Q: What does r2SCAN meta-GGA give for a Br_Se center in CaLaSe2 [I4_1/amd, tetragonal] (substitution level 1/16)?
A: The lattice constant a is 6.034 Å, the lattice constant c is 12.04 Å, the mean distance from the doped site to its 6 nearest neighbours is 3.111 Å and the change in volume per atom is 0.128 %.

Q: What does r2SCAN meta-GGA give for SrCa5Se6 [C2/m, monoclinic]?
A: The lattice constant a is 7.342 Å, the lattice constant b is 12.72 Å and the lattice constant c is 7.341 Å.

Task: estimate the DFT (PBEsol) result for matlockite-type TbOCl.
Answer: lattice constant a 3.876 Å, lattice constant c 6.607 Å, density 7.038 g/cm³, mean distance to the nearest neighbour 2.503 Å and shortest distance between two atoms 2.244 Å
When TbOCl (P4/nmm) is measured, a = 3.927, c = 6.645 Å (tetragonal).

Q: What does r2SCAN meta-GGA give for a Pb_Al center (next to 8 Al and 4 Ta) in Ta4Al5 [I4/mmm, tetragonal] (substitution level 1/15)?
A: The lattice constant a is 8.926 Å, the lattice constant c is 3.776 Å, the mean distance from the doped site to its 12 nearest neighbours is 2.928 Å and the change in volume per atom is 2.348 %.